Simulation summary

Task: estimate the RPBE//r2SCAN+rVV10 result for the reaction Al(tfac)* + 2 F* → Al vacancy + AlF2(tfac)(g) (tfac = trifluoroacetylacetonate) at a top Al atom (originally bonded to 6 F) on α-AlF3(01-12), six-coordinated site (1.92 nm² supercell) (remark: not checked against measurements).
Answer: desorption energy of the etching product 2.46 eV

Q: What does ωB97M-V//r2SCAN+rVV10 give for the reaction La(PF3)2* + 3 Cl* → La vacancy + LaCl3(PF3)2(g) at a top La atom (originally bonded to 8 Cl) on (10-10) surface of LaCl3 (1.96 nm² supercell) (remark: not checked against measurements; a state may be metastable)?
A: The desorption energy of the etching product is 4.44 eV.

Task: estimate the rev-vdW-DF2//r2SCAN+rVV10 result for the reaction Si(OCH3)4* + 4 H* (on O) → Si vacancy holding 4 H + Si(OCH3)4(g) at a top Si atom (originally bonded to 4 O) on amorphous SiO2 with 1.4 free OH per nm² (1.45 nm² supercell) (remark: not checked against measurements; a state may be metastable; another Si also takes a fifth neighbour, which the equation doesn't show; one patch of a glass that a learned potential made; the site is in a strained three-membered ring; the surface is metastable, as it has a lower form).
Answer: desorption energy of the etching product 1.60 eV

Q: What does RPBE//r2SCAN+rVV10 give for the reaction Ti(NMe2)2* + 2 F* → Ti vacancy + TiF2(NMe2)2(g) at a top Ti atom (originally bonded to 4 O and 2 F) on anatase TiO2(101) fluorinated to 10.3 F per nm² (1.16 nm² supercell) (remark: not checked against measurements; a state may be metastable)?
A: The desorption energy of the etching product is 0.14 eV.

Task: estimate the rev-vdW-DF2//r2SCAN+rVV10 result for the reaction Sc(acnac)2* + F* → Sc vacancy + ScF(acnac)2(g) (acnac = 4-iminopent-2-en-2-olate) at a top Sc atom (originally bonded to 5 F) on ScF3(100) at its fivefold site (1.62 nm² cell) (remark: not checked against measurements; a state may be metastable; includes a rearrangement of the surface; the vacancy's form may be peculiar to r2SCAN+rVV10).
Answer: desorption energy of the etching product 3.93 eV

Q: What does HSE06-D3(BJ)//r2SCAN+rVV10 give for the reaction Mn(NMe3)* + 2 Cl* → Mn vacancy + MnCl2(NMe3)(g) at a top Mn atom (originally bonded to 5 Cl) on (10-14) surface of MnCl2 (1.58 nm² supercell) (remark: not checked against measurements)?
A: The desorption energy of the etching product is 2.96 eV.

Task: estimate the ωB97M-V//r2SCAN+rVV10 result for the reaction Cu(SCH3)* → Cu vacancy + Cu(SCH3)(g) at a top Cu atom (originally bonded to 3 Cl) on CuCl(110) (1.60 nm² cell) (remark: not checked against measurements; the whole slab distorted, so it may not be the real surface).
Answer: desorption energy of the etching product 3.47 eV

Task: estimate the r2SCAN+rVV10 result for the reaction Zr(Me2amd)2* + 2 F* → Zr vacancy + ZrF2(Me2amd)2(g) (Me2amd = N,N'-dimethylacetamidinate) at a top Zr atom (originally bonded to 6 F; already out on the surface, 6.4 Å from its lattice site) on fluorinated m-ZrO2(-111), F areal density 18.0 × 10¹⁴ cm⁻² (after surface restructuring, in a cell of 1.33 nm²) (remark: not checked against measurements; includes a rearrangement of the surface; the last uptake includes an O atom's return to its site; the surface has many rebuilt forms, and lower ones may exist; the surface is metastable, as it has a lower form).
Answer: desorption energy of the etching product 3.93 eV

Q: What does HSE06-D3(BJ)//r2SCAN+rVV10 give for the reaction YCl3(THF)2* + 3 H* (on O) → Y vacancy holding 3 H + YCl3(THF)2(g) at a top Y atom (originally bonded to 5 O) on clean bixbyite Y2O3(111) (1.94 nm² supercell) (remark: not checked against measurements; a state may be metastable)?
A: The desorption energy of the etching product is 6.17 eV.

Q: What does RPBE//r2SCAN+rVV10 give for the reaction Sr(dmae)2* → Sr vacancy + Sr(dmae)2(g) (dmae = 2-dimethylaminoethoxide) at a top Sr atom (originally bonded to 7 F) on SrF2(111) (1.29 nm² cell) (remark: not checked against measurements; crowded by its periodic images)?
A: The desorption energy of the etching product is 4.00 eV.

Task: estimate the rev-vdW-DF2//r2SCAN+rVV10 result for the reaction Hf(HCOO)* + 3 F* → Hf vacancy + HfF3(HCOO)(g) at a top Hf atom (originally bonded to 6 F) on HfOF2 in the amorphous phase (1.39 nm² supercell) (remark: not checked against measurements; one site of one small amorphous model).
Answer: desorption energy of the etching product 2.70 eV

Task: estimate the RPBE//r2SCAN+rVV10 result for the reaction In(N2H4)2* + 3 F* → In vacancy + InF3(N2H4)2(g) at a top In atom (originally bonded to 3 O and 3 F) on bixbyite-structure In2O3(111) fluorinated to 3.4 F per nm² (1.78 nm² supercell) (remark: not checked against measurements; a state may be metastable).
Answer: desorption energy of the etching product 0.57 eV

Task: estimate the HSE06-D3(BJ)//r2SCAN+rVV10 result for the reaction Ga(dmae)2* + F* → Ga vacancy + GaF(dmae)2(g) (dmae = 2-dimethylaminoethoxide) at a top Ga atom (originally bonded to 5 F) on five-coordinate site of GaF3(01-12) (2.01 nm² supercell) (remark: not checked against measurements; a state may be metastable).
Answer: desorption energy of the etching product 5.22 eV

Task: estimate the r2SCAN+rVV10 result for the reaction GaCl3(PEt3)* + 3 H* (on O) → Ga vacancy holding 3 H + GaCl3(PEt3)(g) at a top Ga atom (originally bonded to 3 O) on clean (010) facet of β-Ga2O3 (1.37 nm² supercell) (remark: not checked against measurements; a state may be metastable; the surface is metastable, as it has a lower form).
Answer: desorption energy of the etching product 3.24 eV

Task: estimate the RPBE//r2SCAN+rVV10 result for the reaction Sn(dmae)3* + F* → Sn vacancy + SnF(dmae)3(g) (dmae = 2-dimethylaminoethoxide) at a top Sn atom (originally bonded to 6 F) on (001) surface of SnF4 (1.65 nm² supercell) (remark: not checked against measurements; a state may be metastable; crowded by its periodic images).
Answer: desorption energy of the etching product 1.16 eV

Q: What does rev-vdW-DF2//r2SCAN+rVV10 give for the reaction Hf(C2H5)4* → Hf vacancy + Hf(C2H5)4(g) at a top Hf atom (originally bonded to 6 F) on (-111) surface of HfF4 (1.78 nm² supercell) (remark: not checked against measurements)?
A: The desorption energy of the etching product is 1.51 eV.

Q: What does rev-vdW-DF2//r2SCAN+rVV10 give for the reaction Pd(C2H5)* + Cl* → Pd vacancy + PdCl(C2H5)(g) at a top Pd atom (originally bonded to 4 Cl) on α-PdCl2(110) surface (1.55 nm² supercell) (remark: not checked against measurements)?
A: The desorption energy of the etching product is 2.91 eV.

Q: What does RPBE//r2SCAN+rVV10 give for the reaction Mg(PEt3)* + 2 F* → Mg vacancy + MgF2(PEt3)(g) at a top Mg atom (originally bonded to 5 F) on MgF2(110) (1.58 nm² cell) (remark: not checked against measurements)?
A: The desorption energy of the etching product is 3.52 eV.

Task: estimate the RPBE//r2SCAN+rVV10 result for the reaction ZrI* + 3 F* → ZrF3I(g) at the added Zr atom (originally bonded to 6 F) on β-ZrF4(100) with one extra ZrF4 unit (1.54 nm² supercell) (remark: not checked against measurements).
Answer: desorption energy of the etching product -0.31 eV

Task: estimate the RPBE//r2SCAN+rVV10 result for the reaction CuCl(PMe3)2* + H* (on O) → Cu vacancy holding 1 H + CuCl(PMe3)2(g) at a top Cu atom (originally bonded to 1 O) on adsorbate-free Cu2O(111) (1.24 nm² supercell) (remark: not checked against measurements; a state may be metastable; its electronic state is in doubt).
Answer: desorption energy of the etching product 0.58 eV

Q: What does rev-vdW-DF2//r2SCAN+rVV10 give for the reaction Zn(tfac)2* → Zn vacancy + Zn(tfac)2(g) (tfac = trifluoroacetylacetonate) at a top Zn atom (originally bonded to 5 F) on (110) surface of ZnF2 (1.65 nm² supercell) (remark: not checked against measurements; a state may be metastable)?
A: The desorption energy of the etching product is 1.99 eV.

Task: estimate the HSE06-D3(BJ)//r2SCAN+rVV10 result for the reaction Y* + 3 F* → YF3(g) at the added Y atom (originally bonded to 6 F) on YF3(010) with one added YF3 unit (1.66 nm² cell) (remark: not checked against measurements).
Answer: desorption energy of the etching product 3.33 eV